Computed values

We ran rMS-RPBEl on Pt_{Si} (next to 4 Si and 4 Zr) in monoclinic zirconium disilicide (ZrSi2) (C2/c) (1 in every 20 substituted) and found that its density of states within about 0.4 eV of the Fermi energy is 0.265 states/eV per atom.

When the (100) surface of PbTe3 (P4/nmm) (6.7 Å film) is calculated with r²SCAN, the surface energy σ is 0.27 J/m2.

When orthorhombic Sn2CoCe2La4 (Amm2) is calculated with GGA-PBEsol, the computed E_gap is 0.00 eV.

When the tetragonal CuAg3 (110) surface (P4/mmm) (8.0 Å thick film) is calculated with r²SCAN, the electron work function is 4.16 eV.

When Ge_{Si} in a sheet of silicon phosphide (SiP) (1 in every 32 substituted) is calculated with r2SCAN+rVV10, the IP is 6.21 eV.

We ran PBEsol+DMFT on Cr substituting for Sn in Cd2SnSe4 (I-4) (1 in 5) and found that its largest lasting magnetic moment of any d shell in the paramagnetic regime is 2.319 μB and its largest unscreened (instantaneous) d-shell local moment is 2.737 μB.

We ran HISS on a nanosheet of monoclinic TaOI2 (C2/m) (1-layer) and found that its computed minimum direct energy gap is 2.449 eV.

When a neutral Zn-on-Sb antisite in Zn2BiSbO6 (R-3) (40-atom cell) is calculated with optB88-vdW, the computed widest band gap in the vicinity of the Fermi level is 1.587 eV and the computed E_LUMO − E_HOMO is 0.000 eV.